{"formula": "AgF6Na", "sg": "R-3", "case": "Mg(Na) defect, 1-in-4 replacement", "xc": "LDA", "total spin moment per cell [Bohr magnetons]": 1, "highest spin magnetic moment among all atomic sites [Bohr magnetons]": 0.122}
{"formula": "AlIn6P7", "sg": "C2", "case": "Pb(In) defect (site 3 of 3), 1-in-12 replacement", "xc": "r2SCAN", "total spin moment per cell [Bohr magnetons]": 0.926, "highest spin magnetic moment among all atomic sites [Bohr magnetons]": 0.131}
{"formula": "Cr3Mn3O8", "sg": "C2/m", "case": "V(Cr)⁰ defect (site 2 of 2), 28-atom supercell", "xc": "PBEsol", "remark": "not the ground state", "total spin moment per cell [Bohr magnetons]": 40, "highest spin magnetic moment among all atomic sites [Bohr magnetons]": 3.899}
{"formula": "Pd3V", "sg": "Pm-3m", "case": "Ag(V) defect, 1-in-8 replacement", "xc": "r²SCAN+D3(BJ)-ATM", "remark": "doubtful", "total spin moment per cell [Bohr magnetons]": 9.086}
{"formula": "Cl4CrLi2", "sg": "C2/c", "case": "Cr(i)⁰ defect, 28-atom supercell", "xc": "r2SCAN", "remark": "not the ground state", "total spin moment per cell [Bohr magnetons]": 22, "highest spin magnetic moment among all atomic sites [Bohr magnetons]": 4.027}
{"formula": "matlockite-type CaClF", "case": "Se(Cl) defect, (001)-oriented, in-plane biaxial strain of +1.2%, 1 of 8 sites doped", "xc": "AM05", "total spin moment per cell [Bohr magnetons]": 0.999, "highest spin magnetic moment among all atomic sites [Bohr magnetons]": 0.472}
{"formula": "Li3TaO4", "sg": "I-43m", "case": "Zn substituting for Li, 1 in 12", "xc": "vdW-DF-C09", "total spin moment per cell [Bohr magnetons]": 1, "highest spin magnetic moment among all atomic sites [Bohr magnetons]": 0.372}
{"formula": "BaNiO3", "sg": "P63mc", "case": "As(Ni) defect, 1-in-6 replacement", "xc": "PBEsol", "total spin moment per cell [Bohr magnetons]": 1, "highest spin magnetic moment among all atomic sites [Bohr magnetons]": 0.325}
{"formula": "CuMnNaSe2", "sg": "Cm", "case": "Ag(Cu) defect, 1-in-6 replacement", "xc": "PBEsol", "remark": "doubtful: it relaxed to a cell whose proportions differ from the given one's by over 8%", "total spin moment per cell [Bohr magnetons]": 0.000, "highest spin magnetic moment among all atomic sites [Bohr magnetons]": 3.965}
{"formula": "STe", "sg": "P1", "case": "N(S) defect (site 3 of 3), 1-in-12 replacement", "xc": "BLYP", "remark": "doubtful", "total spin moment per cell [Bohr magnetons]": 0.428, "highest spin magnetic moment among all atomic sites [Bohr magnetons]": 0.080}
{"formula": "wurtzite-stannite Cu2GeS4Zn", "case": "W(Ge) defect, 1-in-4 replacement", "xc": "r2SCAN", "total spin moment per cell [Bohr magnetons]": 2, "highest spin magnetic moment among all atomic sites [Bohr magnetons]": 1.094}
{"formula": "In3Al2N3P2", "sg": "Cm", "case": "neutral In vacancy (site 3 of 3), 30-atom cell", "xc": "r2SCAN", "total spin moment per cell [Bohr magnetons]": 1, "highest spin magnetic moment among all atomic sites [Bohr magnetons]": 0.482}
{"formula": "Ca3O7Sn2", "sg": "Cmc21", "case": "N(O) defect (next to 2 Ca and 2 Sn), 1-in-14 replacement", "xc": "rSCAN", "total spin moment per cell [Bohr magnetons]": 1, "highest spin magnetic moment among all atomic sites [Bohr magnetons]": 0.586}
{"formula": "3R-CuInO2", "case": "Be(In) defect, 1-in-7 replacement", "xc": "r2SCAN", "total spin moment per cell [Bohr magnetons]": 1, "highest spin magnetic moment among all atomic sites [Bohr magnetons]": 0.187}
{"formula": "Cl2Ni", "sg": "P63mc", "case": "Se(Cl) defect (site 2 of 2), 1-in-16 replacement", "xc": "LDA", "total spin moment per cell [Bohr magnetons]": 15, "highest spin magnetic moment among all atomic sites [Bohr magnetons]": 1.380}
{"formula": "Mg5CuO6", "sg": "C2/m", "case": "Au substituting for Cu, 1 in 4", "xc": "HSE06", "remark": "doubtful: a missing or small moment may come from starting with too little spin, or none", "total spin moment per cell [Bohr magnetons]": 2}
{"formula": "Br6Ca2Mn", "case": "V(Br)⁰ defect (next to 3 Ca) in a sheet, 27-atom supercell", "xc": "PBEsol", "total spin moment per cell [Bohr magnetons]": 14, "highest spin magnetic moment among all atomic sites [Bohr magnetons]": 4.315}
{"formula": "Cu6O8Zn", "sg": "Fm-3m", "case": "Mn(Zn) defect, 1-in-4 replacement", "xc": "HSE06", "remark": "doubtful", "total spin moment per cell [Bohr magnetons]": 13}
{"formula": "Ba3SSe2", "sg": "C2/c", "case": "neutral Se vacancy (site 1 of 2), 36-atom cell", "xc": "LDA", "remark": "doubtful: a missing or small moment may come from starting with too little spin, or none", "total spin moment per cell [Bohr magnetons]": 0.000, "highest spin magnetic moment among all atomic sites [Bohr magnetons]": 0.000}
{"formula": "O9Te4", "sg": "R-3", "case": "Mn(Te) defect (4-fold site), 1-in-8 replacement", "xc": "rev-vdW-DF2", "total spin moment per cell [Bohr magnetons]": 2.999, "highest spin magnetic moment among all atomic sites [Bohr magnetons]": 2.557}
{"formula": "CdSe", "sg": "Pmmn", "case": "P(Se) defect (site 1 of 2), 1-in-12 replacement", "xc": "r2SCAN", "remark": "doubtful", "total spin moment per cell [Bohr magnetons]": 0.371, "highest spin magnetic moment among all atomic sites [Bohr magnetons]": 0.095}
{"formula": "PtRb2Te2", "sg": "C2/m", "case": "Fe(Pt) defect, 1-in-7 replacement", "xc": "r²SCAN+rVV10", "remark": "doubtful: the moment doesn't fit the electron count, so bands are partly filled on this k-mesh", "total spin moment per cell [Bohr magnetons]": 3, "highest spin magnetic moment among all atomic sites [Bohr magnetons]": 2.894}
{"formula": "MoSe3TaTe", "sg": "Pmm2", "case": "Fe(Mo) defect (next to 4 Se and 2 Te), Fe doping level: 12.5%", "xc": "HSEsol", "total spin moment per cell [Bohr magnetons]": 2.019, "highest spin magnetic moment among all atomic sites [Bohr magnetons]": 2.939}
{"formula": "Br2PtSe2", "case": "V(Br)⁰ defect in a sheet, 20-atom supercell", "xc": "r2SCAN", "total spin moment per cell [Bohr magnetons]": 1, "highest spin magnetic moment among all atomic sites [Bohr magnetons]": 0.369}